AlNi₉Sc₂ (space group P4/mmm, no. 123) by DFT (r2SCAN) → unscreened free-carrier plasma energy ħω_p 3.26 eV, lowest principal unscreened plasma frequency 2.86 eV, lowest plasmon frequency 13.61 eV, LSPR quality factor −ε′/ε″ (λ = 633 nm) 0.16, absorptance averaged over the solar spectrum in the opaque limit 39 %, T_vis of a 10 nm film 16 %
La6Sb3As2Se (space group C2/m) by r2SCAN+rVV10 → E_f -1.76 eV per atom